{"formula": "In2Ga2Se3Te", "sg": "Cm", "case": "+2% biaxial strain in the (100) plane", "xc": "r2SCAN+rVV10", "E_strain [meV atom⁻¹]": 6.505, "average in-plane stress (tensile positive) [GPa]": 1.776}
{"formula": "Hf6TeSe3", "sg": "Amm2", "case": "ε_biax = +1.5% in the (001) plane, all other strains zero", "xc": "rVV10", "remark": "without LO-TO splitting", "ω_max(Γ) [cm⁻¹]": 189}
{"formula": "trigonal Se", "case": "(10-10)-plane biaxial strain: -1.5%", "xc": "vdW-DF2", "remark": "without LO-TO splitting", "ω_max(Γ) [cm⁻¹]": 199, "measured": "unstrained Se (trigonal selenium, P3121): highest zone-centre phonon 237 cm⁻¹ (single crystal, A1, Raman)"}
{"formula": "MnSi", "sg": "Pm-3m", "xc": "DFT (LDA)", "ΔEf [eV atom⁻¹]": -0.46, "measured": "MnSi (P213): formation enthalpy -60.7 kJ/mol (298 K)"}
{"formula": "Sr3SSe2", "sg": "Immm", "xc": "DFT-HSE06", "theoretical smallest valence-to-conduction band gap at the same k-point [eV]": 3.646}
{"formula": "anatase-type SnO2", "xc": "PET-OMAD-S (machine-learned potential)", "lattice thermal conductivity at 300 K, averaged over x, y and z [W/m·K]": 18.52, "in-plane (⊥ c) lattice thermal conductivity at 300 K [W/m·K]": 19.36, "lattice contribution to the c-axis thermal conductivity at 300 K [W/m·K]": 16.85, "mean κ_lat of the monoisotopic crystal at T = 300 K [W/m·K]": 18.94, "measured": "SnO2 (P42/mnm): thermal conductivity 30.4 W/(m K) (328 K); SnO2 (rutile, P42/mnm): thermal conductivity 55 W/(m K) (in the basal plane); SnO2 (tetragonal, P42/mnm): thermal conductivity 51.4 W/(m K) (single crystal, along c, 298 K, laser flash)"}
{"formula": "Au2ZnSiSe2Te2", "sg": "C2", "xc": "DFT-PBEsol", "remark": "doubtful", "theoretical band gap [eV]": 1.22}
{"formula": "PbSnSTe", "sg": "P2_1/m", "xc": "DFT-r2SCAN", "theoretical band gap [eV]": 0.69}
{"formula": "In3Ga3SSe5", "sg": "Cm", "case": "(001)-plane biaxial strain: +1.5%", "xc": "r2SCAN+D3(BJ)", "cell volume per atom [Å3/atom]": 27.3}
{"formula": "rhombohedral LaAlO3", "case": "+1% strain applied along the [11-20] axis", "xc": "DFT-PBEsol", "E_strain [meV atom⁻¹]": 0.621, "uniaxial stress (tension positive) [GPa]": 2.599}
{"formula": "LiNbOsSn", "sg": "F-43m", "xc": "N12-SX", "theoretical band gap [eV]": 0.96}
{"formula": "HgZn3Se3Te", "sg": "P3m1", "xc": "PET-MAD-S 1.6 (machine-learned potential)", "elastic stiffness coefficient c44 [GPa]": 18.84, "Voigt-Reuss-Hill Poisson ratio ν_VRH": 0.314, "longitudinal sound velocity vl (polycrystalline) [km/s]": 3.666, "transverse wave speed cT in a polycrystalline solid [km/s]": 1.909, "Debye temperature derived from elastic moduli [K]": 215.1}
{"formula": "CsNbO3", "sg": "R3m", "xc": "DFT-PBEsol", "ΔEf [eV atom⁻¹]": -2.46}
{"formula": "Rb2YSbTe4", "sg": "P2/m", "xc": "revPBE0", "theoretical band gap [eV]": 2.37}
{"formula": "Li2Ag2TiS4", "sg": "I-42m", "xc": "DFT-PBEsol", "remark": "doubtful", "effective mass of electrons [m_e]": 0.67}
{"formula": "Mg4Se3Te", "sg": "R3m", "xc": "DFT-PBEsol", "bulk modulus K [GPa]": 44}
{"formula": "LaTaNi2Ge2", "sg": "P-3m1", "xc": "MS0", "ΔEf [eV atom⁻¹]": -0.64}
{"formula": "Cd2AlPN4", "sg": "Pmn2_1", "xc": "r2SCAN+rVV10", "theoretical smallest valence-to-conduction band gap at the same k-point [eV]": 1.476}
{"formula": "InGa2AlSb4", "sg": "Pmm2", "xc": "DFT-r2SCAN", "hole effective mass (harmonic mean over directions) [m_e]": 0.092}
{"formula": "Ba2N2I", "sg": "C2/c", "xc": "PBEsol+D3(BJ)", "DOS within ~0.2 eV of EF [states/eV per atom]": 0.471}
{"formula": "Cu2Zn4AlSi", "sg": "P-6m2", "xc": "DFT-HSE06", "remark": "doubtful: it includes the strain energy of another functional's geometry", "ΔEf [eV atom⁻¹]": 0.08}
{"formula": "HfZrSiP", "sg": "R3m", "xc": "DFT-HSE06", "DOS within ~0.2 eV of EF [states/eV per atom]": 0.519, "average electron speed at the Fermi level [10⁵ m/s]": 3.781}
{"formula": "2H-WSe2", "case": "shear strain of +2.25% between the [1-100] and [11-20] directions", "xc": "r2SCAN+rVV10", "theoretical smallest valence-to-conduction band gap at the same k-point [eV]": 1.608, "measured": "unstrained WSe2 (2H, P63/mmc): smallest direct gap 1.73 eV"}
{"formula": "Nb4Ir4Ga2BiSb", "sg": "I-4", "xc": "DFT-r2SCAN", "remark": "doubtful", "effective mass of electrons [m_e]": 0.27}
{"formula": "TiSi3C4", "sg": "P3m1", "xc": "DFT-PBEsol", "effective mass of electrons [m_e]": 1.03}
{"formula": "Mg2Zn2SnSiO8", "sg": "C2/m", "xc": "DFT-HSE06", "theoretical band gap [eV]": 4.37}
{"formula": "1T-ZrTe2", "sg": "P-3m1", "xc": "HSE06+D3(BJ)", "cell volume per atom [Å3/atom]": 27.7}
{"formula": "Ag2Au", "sg": "I4/mmm", "xc": "DFT-r2SCAN", "lowest zone-center optical phonon frequency (negative if imaginary) [cm⁻¹]": 77.26}
{"formula": "W2CoIr3", "sg": "R-3m", "xc": "AM05", "remark": "not the ground state", "cell volume per atom [Å3/atom]": 14.1}
{"formula": "ZrTiGe2O8", "sg": "Immm", "case": "at 5 GPa", "xc": "DFT-r2SCAN", "lattice parameter a [Å]": 5.928, "unit-cell edge length b [Å]": 6.393, "c-axis length [Å]": 6.518, "ρ_calc [g/cm^3]": 5.544, "average nearest-neighbor distance [Å]": 1.909}
{"formula": "SnMoS4", "sg": "Amm2", "xc": "r2SCAN+D3(BJ)", "remark": "without LO-TO splitting", "ω_max(Γ) [cm⁻¹]": 392}
{"formula": "Ti3Rh", "sg": "Pm-3m", "xc": "DFT-HSE06", "theoretical band gap [eV]": 0.00}